Simulation summary

Crystal; Symmetry; Case; Theory; Remark; Ionization potential (IP) [eV]; observed
wurtzite CdTe; P63mc; (11-20) surface, 6.9 Å film; PBE+D3(BJ); -; 5.45; CdTe (F-43m): ionisation energy = 5.7 eV
In3GaTe2Se2; C2, #5; (100) slab, 4.1 Å thick film; DFT (LDA); -; 5.43; -
ZnGeCl6; -; two-dimensional (2D) nanosheet; WC; -; 7.50; -
ordered CdSe0.5Te0.5; P3m1, #156; (11-20) slab, 9.1 Å thick film; WC; -; 5.38; -
ordered In0.5Al0.5N; Pna21, #33; (100) slab, 5.8 Å thick film; DFT-PBE; -; 5.34; -
rutile-type silica; -; (100) slab, 6.4 Å thick film; RPBE; -; 8.65; SiO2 (amorphous): ionisation energy = 9.4 eV
LiSbO2; P4mm, #99; two-dimensional (2D) nanosheet, 1L nanosheet; PBE0@PBE; doubtful; 6.52; -
PbAs2O6; P-31m, #162; (11-20) slab, 7.5 Å thick film; DFT-PBE; -; 7.27; -
In4ICl3; -; sheet; DFT-PBE; doubtful; 4.80; -
wurtzite InN; P63mc; (10-10) surface, 9.2 Å film; DFT-PBEsol; -; 5.19; -
InGa2As3; Cmc21; (010) surface, 3.5 Å film; HSE06@PBE; -; 5.62; -
GaBAsSb; R3m, #160; (11-20) slab, 3.8 Å thick film; PBE+D3(BJ); -; 5.11; -
SnSeS; Imma, #74; (110) slab, 8.1 Å thick film; PBE+D3(BJ); -; 5.83; -
K2PtCl6-type rubidium hexachlorotitanate; -; (111) slab, 17.7 Å thick film; DFT-PBEsol; -; 6.70; -
Ca2PbO4; Pbam; (010) surface, 14.6 Å film; HSE06@PBE; -; 6.05; -
Ge3H; -; two-dimensional (2D) nanosheet; DFT-HSE06; -; 4.73; -